GGA-PBEsol gives A-type lanthanum oxide a calculated least direct gap of 3.86 eV. As measured, La2O3 (C-form, Ia-3) has an optical gap of 5.6 eV (film, onset of strong absorption, UV absorption edge).
HSE gives YBiTe3 [R-3m] a calculated least direct gap of 1.43 eV.
r²SCAN gives hexagonal Nb₃AlO₆ [P6₃/mcm] a calculated least direct gap of 1.35 eV.
HSE gives rhombohedral Bi₃MgScLi₄ [R3m] a calculated least direct gap of 0.86 eV.
HSE predicts that TlBiF6 [R-3] has a calculated least direct gap of 4.50 eV.
HSE predicts that AgAl3Te5 [P1] has a calculated least direct gap of 2.48 eV and a density of 4.85 g/cm³.
HSE gives cubic AlTl₂LiCl₆ [Fm-3m] a calculated least direct gap of 5.18 eV.
HSEsol predicts that monoclinic ScLuCl₃ [C2/m] has a calculated least direct gap of 1.51 eV, a density of 3.99 g/cm³ and an energy above competing phases of -11 meV/atom.